{"compound": "Sn2Ge2SSe3", "space_group": "Pm", "system": "2D sheet, layer count 2", "method": "GLLB-SC", "orientationally averaged effective hole mass (harmonic average) [m0]": 0.291}
{"compound": "magnesium tantalum nitride MgTaN2", "system": "(110)-cut slab, parent-cubic {100} orientation, with a thickness of about 9 Å", "method": "GGA-PBEsol", "density of electronic states g(E) within roughly 0.2 eV on either side of the Fermi level [states/eV per atom]": 0.172}
{"compound": "magnesium cobalt oxide MgCoO2", "space_group": "Pmn21", "system": "(100) facet, film 9.8 angstroms in thickness", "method": "PBE+U", "remark": "not the ground state; doubtful: it includes the strain energy of another functional's geometry", "surface energy [J/m²]": 1.4}
{"compound": "PtPd3Ge2Si2", "space_group": "Pm", "method": "SCAN", "remark": "doubtful: it includes the strain energy of another functional's geometry", "heat of formation [eV/atom]": -0.6}
{"compound": "MgCdSSe", "space_group": "P3m1", "system": "(11-20) facet, film 8.3 angstroms in thickness", "method": "GGA-PBEsol", "⟨dNN⟩ [Å]": 2.457, "height difference between the highest and lowest nuclei in the film [Å]": 6.725, "closest atom–atom distance [Å]": 2.372}
{"compound": "tantalum tungsten silicide TaW3Si8", "space_group": "Fmmm", "system": "substitutional Ga impurity at the Si site (GaSi) (next to 5 Si and 5 W), on 1 of 16 sublattice sites", "method": "GGA-PBE", "substitutional energy [eV]": 0.7}
{"compound": "magnesium zinc oxide Mg4ZnO5", "space_group": "I4/mmm", "method": "rigid-ion Morse (force field)", "single-crystal elastic constant C44 [GPa]": 108.4}
{"compound": "GeSi2N4", "space_group": "R3m", "system": "C substituting for N (site 1 of 4), 1 in 16", "method": "GGA-PBEsol", "a [Å]": 5.591, "c lattice constant [Å]": 13.81, "doped-site bond distance d_avg, averaged over the 4 nearest neighbours [Å]": 1.924, "relative variation of the volume per atom [%]": 1.052}
{"compound": "Pb3GeSi3C5", "space_group": "P3m1", "system": "neutral Si vacancy (VSi) (site 3 of 3), 36 atoms per supercell, pure elements as reference", "method": "r²SCAN", "remark": "doubtful: it includes the strain energy of another functional's geometry", "formation energy [eV]": 1.1}
{"compound": "ruthenium germanide RuGe", "space_group": "Pm-3m", "system": "(110) facet, film 17.2 angstroms in thickness", "method": "GGA-PBE", "work function [eV]": 4.8}
{"compound": "GaAl3N3P", "space_group": "P3m1", "system": "neutral Al-on-Ga antisite, 32-atom cell, from the pure elements", "method": "PET-OMAD-S (machine-learned potential)", "formation energy [eV]": -1.6}
{"compound": "Ga6PN5", "space_group": "P31m", "method": "revPBE+D3(BJ)", "calculated band gap [eV]": 1.4}
{"compound": "Ga2SbAs", "space_group": "Pmm2", "system": "neutral Ga interstitial (Ga_{i}), 24 atoms per supercell, pure elements as reference", "method": "GGA-PBE", "remark": "doubtful", "formation energy [eV]": 1.6}
{"compound": "body-centered cubic Rb", "system": "neutral O interstitial (O_{i}), calculated in a cell of 32 atoms", "method": "WC", "density of electronic states g(E) within roughly 0.4 eV on either side of the Fermi level [states/eV per atom]": 0.586}
{"compound": "rubidium potassium sulfide RbKS3", "space_group": "Cmc21", "system": "(100) facet, film 14.7 angstroms in thickness", "method": "SCAN", "VBM depth below vacuum [eV]": 4.8}
{"compound": "indium gallium aluminum nitride InGa6AlN8", "space_group": "Pm", "system": "substitutional C impurity at the N site (CN) (site 6 of 8), 6.25% C-doped", "method": "GGA-PBEsol", "a [Å]": 5.250, "length of lattice vector b [Å]": 3.215, "c lattice constant [Å]": 11.21, "doped-site bond distance d_avg, averaged over the 4 nearest neighbours [Å]": 1.958, "relative variation of the volume per atom [%]": 0.895}
{"compound": "MoSi2-type Ti2Pd", "space_group": "I4/mmm", "system": "(110) surface, 11.0 Å film", "method": "DFT-LDA", "density of electronic states g(E) within roughly 0.2 eV on either side of the Fermi level [states/eV per atom]": 1.270}
{"compound": "scheelite ZrGeO4", "system": "(001) facet, film 7.9 angstroms in thickness", "method": "GGA-PBE", "VBM depth below vacuum [eV]": 7.5}
{"compound": "TiNb2TaSi4", "space_group": "Pmm2", "system": "neutral Ti vacancy, 32-atom cell", "method": "GGA-PBE", "density of electronic states g(E) within roughly 0.4 eV on either side of the Fermi level [states/eV per atom]": 0.479}
{"compound": "InSbTe3", "system": "2D sheet", "method": "GGA-PBE", "a [Å]": 4.319, "length of lattice vector b [Å]": 7.389, "distance between the outermost atomic planes [Å]": 7.259}
{"compound": "cesium oxide Cs2O", "space_group": "R-3m", "system": "(11-20) facet, film 8.5 angstroms in thickness", "method": "GGA-PBE", "⟨dNN⟩ [Å]": 2.677, "height difference between the highest and lowest nuclei in the film [Å]": 6.893, "closest atom–atom distance [Å]": 2.618}
{"compound": "gold zinc phosphide AuZnP3", "space_group": "C2/m", "method": "GGA-PBEsol", "heat of formation [eV/atom]": 0.0}
{"compound": "intermetallic MgGdGa", "space_group": "P-62m", "method": "GGA-PBEsol", "remark": "doubtful", "density of electronic states g(E) within roughly 0.2 eV on either side of the Fermi level [states/eV per atom]": 0.260, "near-EF spin polarization [%]": 5.84}
{"compound": "Mn2AlB2 MAB phase", "system": "(100) facet, film 7.2 angstroms in thickness", "method": "GGA-PBEsol", "net magnetization [μB per atom]": 0.6}